compound, symmetry, system, theory, result, lab value
Mn2AlB2 MAB phase, -, spins alternating (100) planes, PBE, volumetric mass density 5.833 g/cm3; ⟨dNN⟩ 2.006 angstrom, -
Eu2STe, P4/mmm, -, PBE, volumetric mass density 6.390 g/cm3; ⟨dNN⟩ 3.109 angstrom; unit cell dimension a 4.397 angstrom; lattice constant c 6.231 angstrom; ⟨d⟩ from the Eu site to its 6 NNs 3.111 angstrom, -
Ti3In2Ga3, P-6m2, -, LDA, volumetric mass density 7.091 g/cm3; ⟨dNN⟩ 2.742 angstrom; unit cell dimension a 5.981 angstrom; lattice constant c 4.402 angstrom; ⟨d⟩ from the Ti site to its 12 NNs 2.877 angstrom, -
cubic ZrN, -, -2.4% uniaxial strain along [110], PBEsol, volumetric mass density 7.483 g/cm3; ⟨dNN⟩ 2.263 angstrom; shortest N–X distance (X in the first shell) 2.263 angstrom; distance from N to its farthest first-shell neighbor 2.281 angstrom; avg. transverse strain εT 0.719 %, "unstrained ZrN (cubic, Fm-3m): density = 7.35 g/cm³ (theoretical density)"
Al4TeSe2S, P3m1, -, PBE+D3(BJ), volumetric mass density 3.514 g/cm3; ⟨dNN⟩ 2.472 angstrom; unit cell dimension a 3.770 angstrom; lattice constant c 16.34 angstrom; ⟨d⟩ from the Al site to its 4 NNs 2.498 angstrom, -
TiO2, P42/nmc, -, PBE, volumetric mass density 4.333 g/cm3; ⟨dNN⟩ 1.895 angstrom; unit cell dimension a 3.394 angstrom; lattice constant c 5.315 angstrom; ⟨d⟩ from the Ti site to its 4 NNs 1.895 angstrom, TiO2 (phase not stated): density = 4.23 g/cm³ (fully dense)
InCuSe, Cmme, -, LDA, volumetric mass density 5.035 g/cm3; ⟨dNN⟩ 2.413 angstrom; unit cell dimension a 5.607 angstrom; lattice parameter b 10.35 angstrom; lattice constant c 5.850 angstrom; ⟨d⟩ from the Se site to its 2 NNs 2.218 angstrom, -
ScAgZr2O6, I-42m, -, PBEsol, volumetric mass density 5.765 g/cm3; ⟨dNN⟩ 2.147 angstrom; unit cell dimension a 5.470 angstrom; lattice constant c 8.303 angstrom; ⟨d⟩ from the Zr site to its 6 NNs 2.078 angstrom, -
4H-SiC, -, started as P63mc (form 1), PBE, volumetric mass density 3.172 g/cm3; ⟨dNN⟩ 1.894 angstrom; unit cell dimension a 3.094 angstrom; lattice constant c 10.13 angstrom; min. NN distance for Si 1.893 angstrom, "density = 3.2 g/cm³ (4H), a = 3.08 Å (4H, may contain about 1 at% Al, X-ray diffraction)"
GeHfCSn, R3m, -, PBEsol, volumetric mass density 8.189 g/cm3; ⟨dNN⟩ 2.249 angstrom; unit cell dimension a 3.404 angstrom; lattice constant c 23.15 angstrom; average distance from the Hf site to its first coordination shell 2.093 angstrom, -
NaLiBi2O6, R3, -, PBEsol, volumetric mass density 6.667 g/cm3; ⟨dNN⟩ 2.126 angstrom; unit cell dimension a 5.549 angstrom; lattice constant c 15.24 angstrom, -
AlIn3P4, P-43m, -, PBE, volumetric mass density 4.135 g/cm3; ⟨dNN⟩ 2.469 angstrom; unit cell dimension a 5.837 angstrom; ⟨d⟩ from the P site to its 4 NNs 2.530 angstrom, -